DFT results

- initially clean m-HfO2(-111) carrying 10.7 added HBr per nm², recoil ejection of H3O from the surface, kick along the outward normal to the group H3O as a whole, which has no covalent bonds to the surface and whose O lies 1.57 Å below the highest atom, 1.31 nm² cell at 0 K: r2SCAN molecular dynamics (remark: not checked against measurements) estimated asymptotic outward kinetic energy of H3O for an initial recoil energy of 6.125 eV 0.20 eV, estimated asymptotic outward kinetic energy of H3O for an initial recoil energy of 6.532 eV 0.53 eV, estimated asymptotic outward kinetic energy of H3O for an initial recoil energy of 7.975 eV 1.89 eV